DFT results

## YHBrI [P3̄m1]
optB88-vdW results
calculated lowest direct bandgap: 3.295 eV

## HgGaF₅ [Immm]
r²SCANh results
calculated lowest direct bandgap: 3.683 eV

## ordered Hg₀.₂₅Zn₀.₇₅S [R3m]
PET-OMat-S (machine-learned potential) results
Hill-averaged shear modulus G_H: 27.88 GPa
polycrystalline Young's modulus (Hill): 72.82 GPa
elastic constant C11: 102.2 GPa
elastic constant C12: 40.74 GPa
elastic constant C13: 38.98 GPa
elastic constant C33: 122.2 GPa

## CrPt2Al [P4/mmm], on the lattice of CrPt2Ga
PBEsol+DMFT results
calculated band gap: 0.00 eV

## Zn₂Ge₃O₈ [C2/m]
MACE-MPA-0 (machine-learned potential) results
Hill-averaged shear modulus G_H: 39.42 GPa
polycrystalline Young's modulus (Hill): 107.9 GPa
polycrystalline Poisson's ratio ν (Hill average): 0.369
speed of sound (longitudinal, polycrystalline): 5.827 km/s
polycrystalline shear wave velocity: 2.656 km/s
elastic-constant Debye temperature T_D: 402.1 K

## In4As3 [R-3m], at 4 GPa
r²SCAN results
V/N: 22.9 Å³ per atom

## CdSe2 [Fm-3m]
rSCAN results
DOS near E_F (about ±0.2 eV): 0.718 states/eV per atom
avg. Fermi velocity v_F: 7.415 10⁵ m/s

## Sr₂Mg₂SiSn [P2₁/m]
LAK results
remark: doubtful: it includes the strain energy of another functional's geometry
ΔE_f: -0.45 eV atom⁻¹